Simulation summary

Crystal  Symmetry  Case  Functional  Remark  Conduction-band effective mass [mₑ]
delafossite CuGaO2  R-3m  -  PBEsol  -  0.47
ScInN2  Cmmm  1 + 1 superlattice  PBEsol  -  0.31
trigonal ScLuH2Br4  P-3m1, trigonal  periodic 2/2 multilayer  TASK  doubtful  3.74
tetragonal MgSiAsP  P-4, tetragonal  periodic 2/2 multilayer  r2SCAN+D4  -  0.36
trigonal ordered Mg0.5Zn0.5S  P3m1, trigonal  periodic 2/2 multilayer  BLYP+U  -  0.21
Zn2SeS  P-4m2  4 + 4 superlattice  LDA  -  0.11
rhombohedral mercury(II) cyanamide  R-3m, rhombohedral  -  PBEsol  -  0.51
Ge2HfZrO6  Pm  1 + 1 superlattice  r2SCAN  doubtful  0.86
SiGeO4  I-4  3 + 3 superlattice  PBEsol  -  0.69
monoclinic Al2SeSCl2  Pm, monoclinic  -  mTASK  doubtful  0.48
orthorhombic TiZrSi2O8  Pmma, orthorhombic  periodic 2/2 multilayer  PBEsol  -  2.79
monoclinic Cd3Mg3Se2Te4  Cm, monoclinic  -  PBEsol  -  0.11